Simulation summary

- a-InGaZnO (In:Ga:Zn = 2:1:1), O atom (bonded to 1 In and 2 Ga; 3.35 Å from the defect) at interstitial H (charge +1; as a hydroxyl; nearest metals Ga at 2.4 Å, In at 2.7 Å, In at 2.8 Å, Ga at 2.9 Å and Zn at 3.0 Å): HSE06 on r2SCAN geometries (remark: such values missed their lab check; a learned potential made the glass) electric quadrupole coupling constant C_Q of the O-17 nucleus 6.35 MHz
- a-InGaZnO4 (cooling rate 270 K/ps), O atom (neighbours Ga at 1.84 Å (which has 4 O), Ga at 1.92 Å (4 O), In at 2.24 Å (5 O), In at 2.46 Å (6 O); 3.13 Å from the defect) at an O vacancy (charge +2; the missing O was bonded to 1 In, 1 Ga and 1 Zn; nearest metals Zn at 1.7 Å, In at 2.1 Å, Ga at 2.9 Å, Zn at 3.2 Å and Zn at 3.5 Å): r2SCAN (remark: not checked against measurements; a learned potential made the glass; includes a lasting rearrangement of the glass; without the cell's charged background, about 0.2 eV higher per unit of positive charge; with the core hole its sign may differ) O 1s BE shift (initial state only) vs. mean O BE of the defect-free film 1.08 eV, O 1s BE shift (initial state only, same atom, defective minus pristine) 1.09 eV
- zinc-blende InAs (F-43m), Pd on In's site: r2SCAN+rVV10 with HSE06 band edges (remark: a lower state may be missing; this method missed its lab check) only thermodynamically stable charge state 0.00 e
- aqueous-phase [Cu(C2H3N3)(H2O)5]2+, octahedral, doublet, ligand bound by 1 ring N, protonated at ring N; ligand, in any protonation state: 1,2,4-triazole: B3LYP-D4/C-PCM with 12 explicit outer waters Cu–N(ligand ring) bond length (mean) 1.987 Å, average Cu–OH₂ bond length 2.197 Å, number of H-bonds donated by the solute to the outer waters 10, count of accepted hydrogen bonds from outer-sphere water 4
- cubic CPbSc3 (Pm-3m, cubic), r2SCAN-relaxed structure: HSE06 + Boltzmann transport with a constant relaxation time (remark: the same calculation in r2SCAN missed its lab check on Hall coefficients for a constant mean free path) low-field ordinary Hall constant at 295 K (positive if hole-like) -4.35 ×10⁻¹⁰ m³/C
- the gas-phase dissociation GaMe3(OMe2)⁺ → GaMe2(OMe2) + CH3⁺: ωB97M-V//ωB97X-D3(BJ) (remark: not checked against measurements) energy of dissociation at 0 K 5.30 eV
- hydroxylated m-ZrO2(-111) slab with 4.5 bridge-bonded OH per nm² of surface, O atom (in C7H12HfNO; bonded to H and Hf, and to Zr of the surface; accepting an H bond from O) of the adsorbed product of the step O-Hf(C5H5)(NMe2)2* + H2O → O-Hf(C5H5)(NMe2)(OH)* + HNMe2 (earlier: HfCp(NMe2)3 binds at O-H and loses NMe2 as HNMe2), areal coverage of 0.75 per square nanometer: r2SCAN+rVV10 (remark: the product may have lower forms) d(O–H) 0.96 Å, d(O–Hf) 2.09 Å, d(O–Zr_surf) 2.28 Å, H···acceptor distance of the hydrogen bond accepted from O 2.18 Å, z − z(top heavy atom of the adsorbate-free surface) 0.6 Å
- H⁻ + SnH(NH3)⁺ ion-pair channel of gas-phase SnH2(NH3) under electron impact: CCSD(T)//ωB97X-D3(BJ) (remark: not checked against measurements) thermodynamic threshold energy at 0 K 8.15 eV
- amorphous In-Ga-Zn oxide (In:Ga:Zn = 1:2:1), Zn atom (neighbours O at 1.92, 1.92, 2.08 and 2.09 Å; nearest metal In at 3.21 Å; 2.5 Å from the defect) at interstitial H (charge +1; as a hydroxyl; nearest metals Zn at 2.5 Å, Zn at 2.5 Å, Zn at 2.5 Å, Ga at 3.2 Å and Ga at 3.2 Å): HSE06 on r2SCAN geometries (remark: such values missed their lab check; a learned potential made the glass) ⁶⁷Zn NQCC (C_Q) -29.5 MHz, EFG tensor asymmetry 0.25
- removal of one chlorine atom from an isolated CrO2Cl(NH2) molecule to leave CrO2(NH2): B2GP-PLYP-D3(BJ)//ωB97X-D3(BJ) (remark: not checked against measurements; the double hybrid and the other functionals disagree; spin-contaminated) bond dissociation energy D_0 5.49 eV
- the gas-phase dissociation Mo(CO)3(CNMe)⁺ → Mo(CO)2(CNMe)⁺ + CO, CNMe: methyl isocyanide: ωB97M-V//ωB97X-D3(BJ) (remark: not checked against measurements; far from the other functionals; a ground state's spin is unsure) energy of dissociation at 0 K 1.41 eV
- gas-phase ion-pair formation e⁻ + Zr(MeCp)Me → ZrMe⁺ + MeCp⁻ + e⁻: ωB97M-V//ωB97X-D3(BJ) (remark: not checked against measurements) thermodynamic threshold energy at 0 K 9.03 eV